Computed values

When bis(ethylcyclopentadienyl)ruthenium adsorbed on amorphous Al2O3 with 7.2 OH per nm² (1.11 nm² cell) is calculated with transition-state theory on HSE06-D3(BJ)//r²SCAN+rVV10 (remark: not checked against measurements; includes a surface proton's move; one patch of a glass that a learned potential made; the slab has a lower form), the molecular desorption activation energy from the local Arrhenius slope at 250 °C is 1.16 eV, the log10 of the first-order rate constant for molecular desorption in s⁻¹ at 150 °C is 3.9, the log10 of the first-order rate constant for molecular desorption in s⁻¹ at 250 °C is 6.6, the log10 of the first-order rate constant for molecular desorption in s⁻¹ at 350 °C is 8.4 and the log10 of the first-order rate constant for molecular desorption in s⁻¹ at 450 °C is 9.6.
When acetylacetone (enol) adsorbed on Pt (111), bare (1.07 nm² surface unit cell) is calculated with transition-state theory on rev-vdW-DF2//r²SCAN+rVV10 (remark: this method missed its lab check on desorption; its electronic state is in doubt), the molecular desorption activation energy from the local Arrhenius slope at 250 °C is 1.06 eV, the log10 of the first-order rate constant for molecular desorption in s⁻¹ at 150 °C is 6.8, the log10 of the first-order rate constant for molecular desorption in s⁻¹ at 250 °C is 9.2, the log10 of the first-order rate constant for molecular desorption in s⁻¹ at 350 °C is 10.8 and the log10 of the first-order rate constant for molecular desorption in s⁻¹ at 450 °C is 12.0.